Simulation summary

* rhombohedral BaO3Ti (space group R3m), molybdenum interstitial (Mo_{i}): DD-RSH-CAM (remark: a lower state may be missing; less sure for a partly filled d or f shell; a charge may not be stable; this method missed its lab check) transition level above valence band (+2/+1) 3.64 eV, transition level below conduction band (+2/+1) 1.55 eV, transition level above valence band (+1/0) 3.98 eV, transition level below conduction band (+1/0) 1.21 eV, transition level above valence band (0/-1) 4.06 eV, transition level below conduction band (0/-1) 1.14 eV
* MgSe4Zn3 (space group P-43m), iron incorporated on the magnesium sublattice (Fe_{Mg}), ordered alloy: r2SCAN with HSE06 band edges (remark: less sure for a partly filled d or f shell; a charge may not be stable; the host's gap may be too narrow; this method missed its lab check) transition level above valence band (0/-1) 2.59 eV, transition level below conduction band (0/-1) 0.05 eV